Computed values

| crystal | symmetry | system | method | remark | result |
|---|---|---|---|---|---|
| 4H-CSi | P6<sub>3</sub>mc | Pt substituting for C, at the 2a Wyckoff position, CN = 4 (Si), d<sub>avg</sub> = 1.89 Å, Δμ<sub>i</sub> = 0 for all exchanged species, referenced to the pure elements | HSE06 hybrid DFT | a hybrid suits this metal reservoir poorly; not checked against measurements | formation energy with Fermi level in mid gap 3.94 eV; most stable charge with Fermi level in mid gap 2 e; formation energy with Fermi level at valence band top (charge +2) 0.80 eV; formation energy with Fermi level at valence band top (charge +1) 2.83 eV; formation energy with Fermi level at valence band top (charge 0) 5.07 eV; formation energy with Fermi level at valence band top (charge -1) 8.19 eV |
| GeSi3 | P-4m2 | C on Si's site, an ordered alloy, on the 1c site with 4 Si neighbours at a mean 2.36 Å, with the pure elements as reservoirs | rev-vdW-DF2 with HSE06 band edges | not checked against measurements | formation energy with Fermi level in mid gap 1.27 eV; most stable charge with Fermi level in mid gap 0.00 e |
| α-Al<sub>2</sub>O<sub>3</sub> | - | N substituting for O, each chemical potential set to the energy per atom of the pure element | r²SCAN with HSE06 band edges | not checked against measurements | formation energy with Fermi level in mid gap 4.69 eV; most stable charge with Fermi level in mid gap -1 e |
| 2H-S<sub>2</sub>W | P6<sub>3</sub>/mmc | Sb substituting for W, each chemical potential set to the energy per atom of the pure element | rev-vdW-DF2 with HSE06 band edges | not checked against measurements | formation energy with Fermi level in mid gap 5.22 eV; most stable charge with Fermi level in mid gap -1 e |
| β-MoSi<sub>2</sub> | - | C interstitial, each chemical potential set to the energy per atom of the pure element | r²SCAN with HSE06 band edges | an unsure finite-size correction; a lower state may be missing; not checked against measurements | formation energy with Fermi level in mid gap 4.89 eV; most stable charge with Fermi level in mid gap -2 e |
| WO3 | P21/c | interstitial Cl, with the pure elements as reservoirs | HSE06 hybrid DFT | a lower state may be missing; not checked against measurements | formation energy with Fermi level in mid gap 2.07 eV; most stable charge with Fermi level in mid gap 1 e; formation energy with Fermi level at valence band top (charge +3) -2.47 eV; formation energy with Fermi level at valence band top (charge +1) 0.52 eV; formation energy with Fermi level at valence band top (charge -1) 5.54 eV |
| Si | - | substitutional Ce, each chemical potential set to the energy per atom of the pure element | r²SCAN with HSE06 band edges | not converged with the cell's size; not checked against measurements | formation energy with Fermi level in mid gap 2.44 eV; most stable charge with Fermi level in mid gap 1 e |
| tetragonal O<sub>2</sub>Zr | P4<sub>2</sub>/nmc | B substituting for O, each chemical potential set to the energy per atom of the pure element | HSE06 hybrid DFT | an unsure finite-size correction; not checked against measurements | formation energy with Fermi level in mid gap -0.26 eV; most stable charge with Fermi level in mid gap 5 e; formation energy with Fermi level at valence band top (charge +5) -14.61 eV |
| GaN | - | Ru substituting for Ga, each chemical potential set to the energy per atom of the pure element | rev-vdW-DF2 with HSE06 band edges | not checked against measurements | formation energy with Fermi level in mid gap 3.89 eV; most stable charge with Fermi level in mid gap 1 e |
| rhombohedral Sb<sub>2</sub>Te<sub>3</sub> | - | Mg substituting for Sb, each chemical potential set to the energy per atom of the pure element | r²SCAN+rVV10 with HSE06 band edges | an unsure finite-size correction; not checked against measurements | formation energy with Fermi level in mid gap -1.84 eV; most stable charge with Fermi level in mid gap -1 e |
| h-BN | - | Sr substituting for B, each chemical potential set to the energy per atom of the pure element | HSE06 hybrid DFT | not checked against measurements | formation energy with Fermi level in mid gap 6.54 eV; most stable charge with Fermi level in mid gap -1 e; formation energy with Fermi level at valence band top (charge +1) 5.72 eV; formation energy with Fermi level at valence band top (charge 0) 7.12 eV; formation energy with Fermi level at valence band top (charge -1) 9.30 eV |
| cubic ordered In<sub>0.75</sub>Al<sub>0.25</sub>As | P-43m | Hf substituting for Al, ordered structure, atoms exchanged with the bulk elements | r²SCAN+rVV10 with HSE06 band edges | not checked against measurements | formation energy with Fermi level in mid gap 0.12 eV; most stable charge with Fermi level in mid gap 1 e |
| anatase TiO2 | I41/amd | interstitial Mg, with the pure elements as reservoirs | r²SCAN with HSE06 band edges | a lower state may be missing; not checked against measurements | formation energy with Fermi level in mid gap -4.81 eV; most stable charge with Fermi level in mid gap 2 e |
| AlAs | - | Zn substituting for Al, each chemical potential set to the energy per atom of the pure element | rev-vdW-DF2 with HSE06 band edges | not checked against measurements | formation energy with Fermi level in mid gap 0.86 eV; most stable charge with Fermi level in mid gap -1 e |
| rhombohedral AlLaO<sub>3</sub> | R-3c | Na interstitial, each chemical potential set to the energy per atom of the pure element | rev-vdW-DF2 with HSE06 band edges | a lower state may be missing; not checked against measurements | formation energy with Fermi level in mid gap 4.61 eV; most stable charge with Fermi level in mid gap 1 e |
| 2H-WSe2 | P63/mmc | interstitial F, with the pure elements as reservoirs | r²SCAN+rVV10 with HSE06 band edges | a lower state may be missing; not checked against measurements | formation energy with Fermi level in mid gap -1.43 eV; most stable charge with Fermi level in mid gap -1 e |
| rhombohedral GaInO<sub>4</sub>Zn | R3m | Hf substituting for Ga, each chemical potential set to the energy per atom of the pure element | rev-vdW-DF2 with HSE06 band edges | not checked against measurements | formation energy with Fermi level in mid gap -4.55 eV; most stable charge with Fermi level in mid gap 1 e |
| monoclinic ordered Hf<sub>0.5</sub>Zr<sub>0.5</sub>O<sub>2</sub> | P2<sub>1</sub> | C substituting for Hf, ordered structure, atoms exchanged with the bulk elements | HSE06 hybrid DFT | a hybrid suits this metal reservoir poorly; not checked against measurements | formation energy with Fermi level in mid gap 8.92 eV; most stable charge with Fermi level in mid gap 0.00 e; formation energy with Fermi level at valence band top (charge +4) 5.57 eV; formation energy with Fermi level at valence band top (charge +3) 6.25 eV; formation energy with Fermi level at valence band top (charge +2) 7.00 eV; formation energy with Fermi level at valence band top (charge 0) 8.92 eV |
| YAl3N4 | Cm | interstitial Mg, an ordered alloy, with the pure elements as reservoirs | r²SCAN with HSE06 band edges | a lower state may be missing; not checked against measurements | formation energy with Fermi level in mid gap 0.35 eV; most stable charge with Fermi level in mid gap 2 e |
| rhombohedral InSe | - | C interstitial, each chemical potential set to the energy per atom of the pure element | r²SCAN+rVV10 with HSE06 band edges | a lower state may be missing; not checked against measurements | formation energy with Fermi level in mid gap 4.72 eV; most stable charge with Fermi level in mid gap 0.00 e |
| bixbyite In2O3 | Ia-3 | interstitial Mg, with the pure elements as reservoirs | HSE06 hybrid DFT | a lower state may be missing; not checked against measurements | formation energy with Fermi level in mid gap -2.97 eV; most stable charge with Fermi level in mid gap 2 e; formation energy with Fermi level at valence band top (charge +2) -5.58 eV |
| cubic C | Fd-3m | substitutional Re, each chemical potential set to the energy per atom of the pure element | HSE06 hybrid DFT | a hybrid suits this metal reservoir poorly; not checked against measurements | formation energy with Fermi level in mid gap 12.51 eV; most stable charge with Fermi level in mid gap 0.00 e; formation energy with Fermi level at valence band top (charge +1) 10.97 eV; formation energy with Fermi level at valence band top (charge 0) 12.51 eV |
| zinc-blende GaAs | F-43m | interstitial Ar, with the pure elements as reservoirs | HSE06 hybrid DFT | a lower state may be missing; not checked against measurements | formation energy with Fermi level in mid gap 4.92 eV; most stable charge with Fermi level in mid gap 0.00 e; formation energy with Fermi level at valence band top (charge 0) 4.92 eV |
| cubic BP | - | In substituting for B, each chemical potential set to the energy per atom of the pure element | rev-vdW-DF2 with HSE06 band edges | not converged with the cell's size; not checked against measurements | formation energy with Fermi level in mid gap 4.67 eV; most stable charge with Fermi level in mid gap 0.00 e |
| B-O<sub>5</sub>Ta<sub>2</sub> | - | Li substituting for Ta, optimal growth conditions for doping, Li at -3.48 eV and Ta at -8.07 eV on a chemical-potential scale where the pure elements are 0 | r²SCAN with HSE06 band edges | not checked against measurements | formation energy with Fermi level in mid gap 3.68 eV |
| YAG (Y3Al5O12) | Ia-3d | interstitial Ti, with the pure elements as reservoirs | HSE06 hybrid DFT | a lower state may be missing; a hybrid suits this metal reservoir poorly; not checked against measurements | formation energy with Fermi level in mid gap 0.83 eV; most stable charge with Fermi level in mid gap 3 e; formation energy with Fermi level at valence band top (charge +4) -11.25 eV; formation energy with Fermi level at valence band top (charge +3) -8.61 eV; formation energy with Fermi level at valence band top (charge +2) -4.46 eV; formation energy with Fermi level at valence band top (charge 0) 6.87 eV |
| FeSi-type RuSi | P213 | H on Si's site, with the pure elements as reservoirs | rev-vdW-DF2 with HSE06 band edges | an unsure finite-size correction; not checked against measurements | formation energy with Fermi level in mid gap 2.55 eV; most stable charge with Fermi level in mid gap -2 e |
| GaP | - | Cr substituting for Ga, each chemical potential set to the energy per atom of the pure element | HSE06 hybrid DFT | a hybrid suits this metal reservoir poorly; not checked against measurements | formation energy with Fermi level in mid gap 1.30 eV; most stable charge with Fermi level in mid gap -1 e; formation energy with Fermi level at valence band top (charge +1) 1.22 eV; formation energy with Fermi level at valence band top (charge 0) 1.43 eV; formation energy with Fermi level at valence band top (charge -1) 2.43 eV; formation energy with Fermi level at valence band top (charge -2) 4.45 eV |
| orthorhombic N<sub>2</sub>OSi<sub>2</sub> | Cmc2<sub>1</sub> | Ta interstitial, each chemical potential set to the energy per atom of the pure element | r²SCAN with HSE06 band edges | a lower state may be missing; an unsure finite-size correction; not checked against measurements | formation energy with Fermi level in mid gap 6.32 eV; most stable charge with Fermi level in mid gap 2 e |
| rutile F<sub>2</sub>Mg | - | Al interstitial, each chemical potential set to the energy per atom of the pure element | HSE06 hybrid DFT | a lower state may be missing; not checked against measurements | formation energy with Fermi level in mid gap -0.03 eV; most stable charge with Fermi level in mid gap 3 e; formation energy with Fermi level at valence band top (charge +3) -14.23 eV; formation energy with Fermi level at valence band top (charge +1) -1.23 eV |
| diamond-cubic Ge | Fd-3m | interstitial P, with the pure elements as reservoirs | rev-vdW-DF2 with HSE06 band edges | an unsure finite-size correction; a lower state may be missing; not checked against measurements | formation energy with Fermi level in mid gap 3.27 eV; most stable charge with Fermi level in mid gap 1 e |
| zircon-type O<sub>4</sub>SiZr | - | Br substituting for O, each chemical potential set to the energy per atom of the pure element | HSE06 hybrid DFT | not checked against measurements | formation energy with Fermi level in mid gap 6.29 eV; most stable charge with Fermi level in mid gap 1 e; formation energy with Fermi level at valence band top (charge +1) 3.06 eV; formation energy with Fermi level at valence band top (charge -1) 12.86 eV |